First-principles data

r2SCAN meta-GGA gives Cu2NiZn (P4/mmm) a rms displacement along one axis at 0 K (Ni) of 0.042 Å, a rms displacement along one axis at 0 K (Cu) of 0.041 Å and a rms displacement along one axis at 0 K (Zn) of 0.041 Å.
r²SCAN+U predicts that cubic CoF3K has a rms displacement along one axis at 0 K (K) of 0.061 Å, a rms displacement along one axis at 0 K (Co) of 0.039 Å and a rms displacement along one axis at 0 K (F) of 0.070 Å.
r²SCAN+rVV10 predicts that AgPb4O4Cl (P4/n) has a rms displacement along one axis at 0 K (Ag) of 0.048 Å, a rms displacement along one axis at 0 K (Pb) of 0.037 Å, a rms displacement along one axis at 0 K (O) of 0.066 Å and a rms displacement along one axis at 0 K (Cl) of 0.064 Å.
r²SCAN+U gives AgZnNiF6 (C2/c) a rms displacement along one axis at 0 K (Ag) of 0.038 Å, a rms displacement along one axis at 0 K (Zn) of 0.044 Å, a rms displacement along one axis at 0 K (Ni) of 0.042 Å and a rms displacement along one axis at 0 K (F) of 0.064 Å.
r2SCAN meta-GGA predicts that Sr2AgBiO6 (P21/c) has a rms displacement along one axis at 0 K (Ag) of 0.034 Å, a rms displacement along one axis at 0 K (Sr) of 0.042 Å, a rms displacement along one axis at 0 K (Bi) of 0.028 Å and a rms displacement along one axis at 0 K (O) of 0.060 Å.
r2SCAN meta-GGA predicts that BaO3PtSr (C2/m) has a rms displacement along one axis at 0 K (Ba) of 0.035 Å, a rms displacement along one axis at 0 K (Sr) of 0.041 Å, a rms displacement along one axis at 0 K (Pt) of 0.028 Å and a rms displacement along one axis at 0 K (O) of 0.065 Å.
r2SCAN meta-GGA gives In4MnS8Sn (R3m) a rms displacement along one axis at 0 K (Mn) of 0.051 Å, a rms displacement along one axis at 0 K (In) of 0.042 Å, a rms displacement along one axis at 0 K (Sn) of 0.041 Å and a rms displacement along one axis at 0 K (S) of 0.053 Å.
r2SCAN meta-GGA predicts that BiGeF7 (P21) has a rms displacement along one axis at 0 K (Bi) of 0.032 Å, a rms displacement along one axis at 0 K (Ge) of 0.036 Å and a rms displacement along one axis at 0 K (F) of 0.067 Å.
r²SCAN+rVV10 gives LaMg3As3 (R-3) a rms displacement along one axis at 0 K (La) of 0.036 Å, a rms displacement along one axis at 0 K (Mg) of 0.058 Å and a rms displacement along one axis at 0 K (As) of 0.042 Å.
r²SCAN+rVV10 predicts that CuO4S (P21/m) has a rms displacement along one axis at 0 K (Cu) of 0.049 Å, a rms displacement along one axis at 0 K (S) of 0.046 Å and a rms displacement along one axis at 0 K (O) of 0.064 Å.
r²SCAN+U predicts that InMoO6Sn (P42nm) has a rms displacement along one axis at 0 K (In) of 0.032 Å, a rms displacement along one axis at 0 K (Sn) of 0.030 Å, a rms displacement along one axis at 0 K (Mo) of 0.030 Å and a rms displacement along one axis at 0 K (O) of 0.054 Å.
r2SCAN meta-GGA gives antifluorite K2O a rms displacement along one axis at 0 K (K) of 0.062 Å and a rms displacement along one axis at 0 K (O) of 0.072 Å.
r2SCAN meta-GGA gives CaO4Sc2 (Pnma) a rms displacement along one axis at 0 K (Ca) of 0.047 Å, a rms displacement along one axis at 0 K (Sc) of 0.040 Å and a rms displacement along one axis at 0 K (O) of 0.054 Å.
r²SCAN+rVV10 predicts that FTeY (P4/nmm) has a rms displacement along one axis at 0 K (Y) of 0.040 Å, a rms displacement along one axis at 0 K (Te) of 0.036 Å and a rms displacement along one axis at 0 K (F) of 0.065 Å.
r2SCAN meta-GGA predicts that fergusonite LaNbO4 (C2/c) has a rms displacement along one axis at 0 K (La) of 0.033 Å, a rms displacement along one axis at 0 K (Nb) of 0.035 Å and a rms displacement along one axis at 0 K (O) of 0.060 Å.
r2SCAN meta-GGA gives AsFeLi (P4/nmm) a rms displacement along one axis at 0 K (Li) of 0.098 Å, a rms displacement along one axis at 0 K (Fe) of 0.043 Å and a rms displacement along one axis at 0 K (As) of 0.041 Å.
r2SCAN meta-GGA gives CsBiO2 (C2/c) a rms displacement along one axis at 0 K (Cs) of 0.048 Å, a rms displacement along one axis at 0 K (Bi) of 0.038 Å and a rms displacement along one axis at 0 K (O) of 0.068 Å.
r²SCAN+U gives Ba2CrO6Ta (Fm-3m) a rms displacement along one axis at 0 K (Ba) of 0.033 Å, a rms displacement along one axis at 0 K (Cr) of 0.035 Å, a rms displacement along one axis at 0 K (Ta) of 0.025 Å and a rms displacement along one axis at 0 K (O) of 0.055 Å.
r²SCAN+rVV10 gives K3CeY2Se6 (C2/m) a rms displacement along one axis at 0 K (K) of 0.061 Å, a rms displacement along one axis at 0 K (Ce) of 0.037 Å, a rms displacement along one axis at 0 K (Y) of 0.041 Å and a rms displacement along one axis at 0 K (Se) of 0.044 Å.
r2SCAN meta-GGA gives LaAg3S3 (R-3) a rms displacement along one axis at 0 K (Ag) of 0.053 Å, a rms displacement along one axis at 0 K (La) of 0.037 Å and a rms displacement along one axis at 0 K (S) of 0.054 Å.
r²SCAN+U predicts that CsF4Mn (P4/n) has a rms displacement along one axis at 0 K (Cs) of 0.048 Å, a rms displacement along one axis at 0 K (Mn) of 0.042 Å and a rms displacement along one axis at 0 K (F) of 0.072 Å.
r2SCAN meta-GGA predicts that ordered Hf0.25Ti0.75C (Pm-3m) has a rms displacement along one axis at 0 K (Hf) of 0.024 Å, a rms displacement along one axis at 0 K (Ti) of 0.036 Å and a rms displacement along one axis at 0 K (C) of 0.051 Å.
r2SCAN meta-GGA predicts that BaHgO2 (R-3m) has a rms displacement along one axis at 0 K (Ba) of 0.040 Å, a rms displacement along one axis at 0 K (Hg) of 0.040 Å and a rms displacement along one axis at 0 K (O) of 0.067 Å.
r2SCAN meta-GGA gives SrRuO3 (C2/m) a rms displacement along one axis at 0 K (Sr) of 0.039 Å, a rms displacement along one axis at 0 K (Ru) of 0.029 Å and a rms displacement along one axis at 0 K (O) of 0.053 Å.